First-principles data

Q: What does r²SCAN give for a lead substitutional on tin in CuSbSnS$_{4}$ (Imma) (1 in 4)?
A: The cell parameter a is 7.492 Å, the cell length b is 7.708 Å, the unit cell dimension c is 10.68 Å, the average bond length at the dopant site (6 nearest neighbors) is 2.849 Å and the relative variation of the volume per atom is 0.924 %.

Task: estimate the PBEsol result for Ga$_{2}$Te$_{3}$ (Cm).
Answer: cell parameter a 7.247 Å, cell length b 12.44 Å and unit cell dimension c 4.145 Å

Q: What does r²SCAN give for AlMoTaTi (P4mm)?
A: The cell parameter a is 3.275 Å, the unit cell dimension c is 6.106 Å, the crystallographic density D$_{x}$ is 8.920 g cm⁻³, the average distance from each atom to its closest neighbor is 2.751 Å and the minimum nearest-neighbour distance is 2.731 Å.

Task: estimate the r²SCAN result for PtPd5 (P-6m2).
Answer: cell parameter a 2.738 Å, unit cell dimension c 13.91 Å, crystallographic density D$_{x}$ 13.38 g cm⁻³, average distance from each atom to its closest neighbor 2.738 Å and minimum nearest-neighbour distance 2.738 Å

Task: estimate the r²SCAN result for Zn$_{2}$Rh$_{4}$TiMg (P4/mmm).
Answer: cell parameter a 4.271 Å and unit cell dimension c 6.077 Å

Task: estimate the PBEsol result for CoFe$_{3}$Mn (Cm).
Answer: cell parameter a 11.51 Å, cell length b 3.947 Å, unit cell dimension c 2.406 Å, crystallographic density D$_{x}$ 8.638 g cm⁻³, average distance from each atom to its closest neighbor 2.406 Å and lattice angle β of the conventional cell 98.19 deg

Task: estimate the r²SCAN result for MoWNb (C2/m).
Answer: cell parameter a 9.600 Å, cell length b 4.520 Å, unit cell dimension c 5.560 Å, crystallographic density D$_{x}$ 12.57 g cm⁻³, average distance from each atom to its closest neighbor 2.753 Å and lattice angle β of the conventional cell 125.3 deg

Task: estimate the PBEsol result for Rh$_{2}$Zr (Pnma).
Answer: cell parameter a 5.532 Å, cell length b 4.042 Å, unit cell dimension c 8.424 Å, crystallographic density D$_{x}$ 10.47 g cm⁻³, average distance from each atom to its closest neighbor 2.693 Å and minimum nearest-neighbour distance 2.689 Å

Q: What does rVV10 give for NbMoS3Se (Cm)?
A: The cell parameter a is 12.49 Å, the cell length b is 3.339 Å, the unit cell dimension c is 11.55 Å, the crystallographic density D$_{x}$ is 5.055 g cm⁻³, the average distance from each atom to its closest neighbor is 2.479 Å and the lattice angle β of the conventional cell is 97.08 deg.

Task: estimate the r²SCAN result for a gallium substitutional on gold in AlAu (Pnma) (25% Ga) (remark: doubtful: the cells may differ in a second way, such as a distortion that only some of them made, so their differences needn't come from the stated change).
Answer: cell parameter a 6.482 Å, cell length b 3.457 Å, unit cell dimension c 6.204 Å, average bond length at the dopant site (10 nearest neighbors) 2.845 Å and relative variation of the volume per atom 0.307 %

Task: estimate the PBEsol result for W substituting for Pu in PuPt2 (Fd-3m) (1 in 8).
Answer: cell parameter a 7.574 Å, average bond length at the dopant site (16 nearest neighbors) 3.198 Å and relative variation of the volume per atom -1.064 %

Task: estimate the r²SCAN result for Mg substituting for Ca in CaCu2O4 (I41/a) (1 in 4).
Answer: cell parameter a 5.629 Å, unit cell dimension c 9.398 Å, average bond length at the dopant site (8 nearest neighbors) 2.304 Å and relative variation of the volume per atom -3.318 %

Task: estimate the r²SCAN result for MoW$_{2}$Ta$_{2}$Si$_{10}$ (Fmm2).
Answer: cell parameter a 4.581 Å, cell length b 7.930 Å and unit cell dimension c 22.84 Å

Q: What does PBEsol give for Cd substituting for Ag in AgCu2MnSe4 (I-42m) (1 in 4)?
A: The cell parameter a is 5.618 Å, the unit cell dimension c is 10.80 Å, the average bond length at the dopant site (4 nearest neighbors) is 2.631 Å and the relative variation of the volume per atom is 1.033 %.

Task: estimate the r²SCAN result for Rh substituting for Sn (6-fold site) in Pt2Sn3 (P63/mmc) (5.56% Rh).
Answer: cell parameter a 4.360 Å, unit cell dimension c 12.94 Å, average bond length at the dopant site (6 nearest neighbors) 2.910 Å and relative variation of the volume per atom -1.319 %

Task: estimate the r²SCAN result for a mercury substitutional on cadmium in ZnCdSi$_{2}$P$_{4}$ (I-4) (1 in 5).
Answer: cell parameter a 5.522 Å, unit cell dimension c 10.52 Å, average bond length at the dopant site (4 nearest neighbors) 2.523 Å and relative variation of the volume per atom -0.058 %

Q: What does r²SCAN give for an antimony substitutional on bismuth (next to 6 Hf) in Bi$_{2}$ZrHf$_{3}$P$_{2}$ (P3m1) (25% Sb)?
A: The cell parameter a is 3.838 Å, the unit cell dimension c is 13.34 Å, the average bond length at the dopant site (6 nearest neighbors) is 2.931 Å and the relative variation of the volume per atom is -0.826 %.

Task: estimate the r²SCAN result for Zr substituting for Ta in LiBa3Ta2O9 (P-3m1) (1 in 6).
Answer: cell parameter a 5.824 Å, unit cell dimension c 7.228 Å, average bond length at the dopant site (6 nearest neighbors) 2.089 Å and relative variation of the volume per atom 1.012 %

Task: estimate the r²SCAN result for MgNiSi (Pnma).
Answer: cell parameter a 6.356 Å, cell length b 3.951 Å, unit cell dimension c 6.720 Å, crystallographic density D$_{x}$ 4.373 g cm⁻³, average distance from each atom to its closest neighbor 2.434 Å and minimum nearest-neighbour distance 2.304 Å

Task: estimate the r²SCAN result for a silicon substitutional on phosphorus (site 1 of 2) in Al$_{2}$PAs (R3) (1 in 8).
Answer: cell parameter a 9.684 Å, unit cell dimension c 11.90 Å, average bond length at the dopant site (4 nearest neighbors) 2.483 Å and relative variation of the volume per atom 0.305 %

Q: What does r2SCAN+D3(BJ) give for SnTiHfS6 (P3m1)?
A: The cell parameter a is 3.574 Å and the unit cell dimension c is 17.52 Å.

Task: estimate the r²SCAN result for an antimony substitutional on silicon in MgCa$_{2}$BaSi$_{2}$O$_{8}$ (P-3) (1 in 6).
Answer: cell parameter a 5.472 Å, unit cell dimension c 6.862 Å, average bond length at the dopant site (4 nearest neighbors) 1.951 Å and relative variation of the volume per atom 2.679 %

Task: estimate the r²SCAN result for a tellurium substitutional on copper in stannite ZnCu$_{2}$GeSe$_{4}$ (I-42m) (1 in 10).
Answer: cell parameter a 5.593 Å, unit cell dimension c 11.42 Å, average bond length at the dopant site (4 nearest neighbors) 2.848 Å and relative variation of the volume per atom 2.585 %

Task: estimate the r²SCAN result for Sr substituting for Pb (6-fold site) in Pb3O4 (P42/mbc) (1 in 12).
Answer: cell parameter a 8.867 Å, unit cell dimension c 6.803 Å, average bond length at the dopant site (6 nearest neighbors) 2.443 Å and relative variation of the volume per atom 1.730 %